[SevenNet-l3i5 (machine-learned potential)] SnHf2SiO8 (space group Pmmm, no. 47): E_f = -2.67 eV per atom
[GGA-PBE] half-Heusler TiPtGe (space group F-43m): lowest optical phonon frequency at Γ (imaginary shown as negative) = 189.8 1/cm, average electronic part of the relative permittivity = 19.80, orientationally averaged refractive index in the long-wavelength limit = 4.450, birefringence n_∥ − n_⊥ relative to the optic axis = 0.000
[GGA-PBE] baddeleyite-type TaNO, -3.6% uniaxial strain along [001]: lowest optical phonon frequency at Γ (imaginary shown as negative) = 122.2 1/cm
[GGA-PBEsol] Al2AsPO8 (space group I-4, no. 82): lattice parameter along the a axis = 7.184 angstrom, cell parameter along the c axis = 14.99 angstrom, density = 2.472 g/cm³, nearest-neighbor distance averaged over all atoms = 1.636 angstrom, shortest P–neighbor distance in the first coordination shell = 1.534 angstrom, maximum first-shell bond length around phosphorus = 1.535 angstrom
[PET-OMat-S (machine-learned potential)] ahrensite (Fe2SiO4), -3% biaxial strain in the (001) plane: E_strained − E_unstrained = 17.18 meV per atom, mean biaxial stress (tension positive) = -9.777 GPa
[GGA-PBE] dhcp Pd (space group P6_3/mmc, no. 194), +1% biaxial strain in the (0001) plane (remark: without LO-TO splitting): highest Γ-point phonon frequency = 211 1/cm
[MACE-MPA-0 (machine-learned potential)] Mn2Fe4CdSn (space group R-3m, no. 166): C44 = 35.77 GPa, Poisson's ratio (Voigt–Reuss–Hill average) = 0.349, polycrystalline longitudinal elastic wave velocity v_l = 4.493 km/s, isotropic aggregate V_S = 2.165 km/s, elastic-constant Debye temperature T_D = 301.5 K
[SCAN] NaBiZr2O6 (space group Fm-3m) (remark: doubtful: it includes the strain energy of another functional's geometry): E_f = -2.64 eV per atom
[GGA-PBEsol] 4H-SiC, +3% biaxial strain in the (0001) plane: E_strained − E_unstrained = 32.38 meV per atom, mean biaxial stress (tension positive) = 15.74 GPa
[GLLB-SC] chalcopyrite ZnSnP2 (space group I-42d, no. 122), +1.5% uniaxial strain along [001]: calculated minimum direct band gap = 1.575 eV [experiment: unstrained ZnSnP2 (chalcopyrite, I-42d): band gap 1.6 eV (direct, approximate value)]
[revPBE] NbP (space group F-43m, no. 216): density of states within about 0.2 eV of the Fermi energy = 1.116 states/eV per atom, average Fermi velocity = 2.854 10⁵ m/s, ΔE relative to I41md = 915.2 meV per atom
[LDA (VWN)] gray antimony (Sb), at 0.5 GPa (remark: doubtful: the k-mesh, or the interpolation on it, may be too coarse): density of states within about 0.2 eV of the Fermi energy = 0.072 states/eV per atom